First-principles data

Cu4SiP10 in R3m | r²SCAN | ρλ product along the least favorable axis: 177 ×10⁻¹⁶ Ω m²
tetragonal B2GeMn5 in I4/mcm | r²SCAN | d ln M/d ln V: 1.51 | bulk modulus under hydrostatic loading: 124 GPa
ScZr5In3 in P63/mcm | r²SCAN | Sc 3d orbital occupancy per atom: 1.8 | occupied Sc 3d band center relative to the Fermi level: -1.21 eV | Zr 4d orbital occupancy per atom: 3.1 | occupied Zr 4d band center relative to the Fermi level: -1.31 eV | In 5s orbital occupancy per atom: 1.1 | occupied In 5s band center relative to the Fermi level: -5.97 eV
tetragonal In3MgSn4 in P4/mmm | r²SCAN | computed energy gap: 0.00 eV
orthorhombic BrClNi2Te2 in Pmm2 | r²SCAN+rVV10 | ΔHf: -0.46 eV/atom
orthorhombic As4HfSc3 in Cmmm | r²SCAN | abs. cross section per particle volume (small sphere in water, 400–700 nm): 12 μm²/μm³ | abs. cross section per particle volume (small sphere in water, 700–1350 nm): 8.0 μm²/μm³
C9H7ClN2S2 in P21 | r²SCAN+rVV10 | elastic tensor component C11: 17.6 GPa | elastic tensor component C12: 9.8 GPa | elastic tensor component C13: 3.2 GPa | elastic tensor component C22: 20.7 GPa | elastic tensor component C23: 4.9 GPa | elastic tensor component C33: 22.0 GPa
tetragonal AgPd2Y3 in P4/mmm | r²SCAN | imaginary part of the interband dielectric function at 3 eV: 5.0 | imaginary part of the interband dielectric function at 5 eV: 9.8
Sr4La2Sb3O2 in I4/mmm | r²SCAN+rVV10 | strontium electric field gradient (Vzz): 4.92 ×10²¹ V/m² | Sr quadrupolar asymmetry parameter ηQ: 0.94 | magnitude of CQ(Sr): 36.3 MHz | highest zero-field quadrupole resonance frequency of the Sr nuclei: 5.58 MHz | lanthanum electric field gradient (Vzz): -18.0 ×10²¹ V/m² | La quadrupolar asymmetry parameter ηQ: 0.00
monoclinic CaO13P3Ti3 in P21/m | r²SCAN+U | electron DOS effective mass: 5.0 m0 | CB effective density of states at room temperature: 2.8e+20 cm⁻³ | energy distance to the next-lowest conduction band with the same spin orientation: 0.28 eV | separation between the spin-up and spin-down conduction band minima: 0.59 eV | hole eff. mass: 13 m0 | valence band DOS mass: 5.4 m0
monoclinic Ni3Pt4Ti2 in C2/m | r²SCAN | V/N: 13.7 Å^3/atom
ScZr6In in P4/mmm | r²SCAN | abs. cross section per particle volume (small sphere in water, 400–700 nm): 16 μm²/μm³ | abs. cross section per particle volume (small sphere in water, 700–1350 nm): 4.0 μm²/μm³
CoMoO3(SeO3)·H2O in P-1 | HSE06 | computed smallest direct gap: 3.39 eV
full-Heusler CrGeRu2 | r²SCAN | B/G ratio: 1.70 | longitudinal acoustic velocity: 6.63 km/s | sound velocity vT (shear mode): 3.81 km/s | mean sound velocity vm: 4.23 km/s | Debye temperature: 532 K | minimum lattice thermal conductivity: 1.4 W/m-K
monoclinic C8H4Cl2N2 in C2/c | r²SCAN+rVV10 | nitrogen electric field gradient (Vzz): -9.83 ×10²¹ V/m² | N quadrupolar asymmetry parameter ηQ: 0.30 | magnitude of CQ(N): 4.86 MHz | highest zero-field quadrupole resonance frequency of the N nuclei: 4.00 MHz | chlorine electric field gradient (Vzz): 35.0 ×10²¹ V/m² | Cl quadrupolar asymmetry parameter ηQ: 0.19
triclinic C17H16AgClN2 in P-1 | r²SCAN+rVV10 | silver electric field gradient (Vzz): -25.8 ×10²¹ V/m² | Ag quadrupolar asymmetry parameter ηQ: 0.30 | chlorine electric field gradient (Vzz): 8.75 ×10²¹ V/m² | Cl quadrupolar asymmetry parameter ηQ: 0.27 | magnitude of CQ(Cl): 17.3 MHz | highest zero-field quadrupole resonance frequency of the Cl nuclei: 8.74 MHz
monoclinic C2ScTa2 in C2/c | r²SCAN | minimum tantalum–carbon bond distance d_min: 2.09 angstrom | minimum scandium–carbon bond distance d_min: 2.27 angstrom
cubic Al7Pt3 in Im-3m | r²SCAN | shear modulus: 66.6 GPa | elastic modulus (E): 172 GPa | ν: 0.29 | crystal density: 7.71 g/cm3 | bulk modulus under hydrostatic loading: 139 GPa | A^U: 0.19
orthorhombic CsGaCl4 (caesium tetrachlorogallate) in Pnma | r²SCAN+rVV10 | me*: 0.65 m0
monoclinic AlAsIn2Se3 in Cm | r²SCAN+rVV10 | minimum aluminum–selenium bond distance d_min: 2.32 angstrom | minimum aluminum–arsenic bond distance d_min: 2.47 angstrom | minimum indium–selenium bond distance d_min: 2.52 angstrom
monoclinic C3In3Nb4Ta2 in C2/c | r²SCAN | ΔHf: -0.51 eV/atom
Ba3Ce2O5Cl2 in I4/mmm | r²SCAN+U | minimum cerium–oxygen bond distance d_min: 2.27 angstrom | minimum barium–oxygen bond distance d_min: 2.78 angstrom | minimum cerium–chlorine bond distance d_min: 3.08 angstrom
tetragonal Ca2MnPt3Si4 in P-4m2 | r²SCAN | average Bader volume of Ca: 12.8 Å3 | average Bader volume of Mn: 13.3 Å3 | average Bader volume of Pt: 25.9 Å3 | average Bader volume of Si: 14.1 Å3
rhombohedral Al4Co2Ir in R-3m | r²SCAN | imaginary part of the interband dielectric function at 0.5 eV: 95 | imaginary part of the interband dielectric function at 0.75 eV: 55 | imaginary part of the interband dielectric function at 1 eV: 35 | imaginary part of the interband dielectric function at 1.25 eV: 23 | imaginary part of the interband dielectric function at 1.5 eV: 16 | imaginary part of the interband dielectric function at 2 eV: 12